PBE predicts that triclinic Be₂Zn₃CdTe₆ in P1, triclinic (remark: doubtful: it includes the strain energy of another functional's geometry) has a formation energy referenced to the Imm2 phases of BeZn₂Te₃ and BeCd₂Te₃ of 4.608 meV atom⁻¹.
HSE06 gives monoclinic BeZnCdTe₃ in Cc, monoclinic (remark: doubtful: it includes the strain energy of another functional's geometry) a formation energy referenced to the Imm2 phases of BeZn₂Te₃ and BeCd₂Te₃ of 4.447 meV atom⁻¹.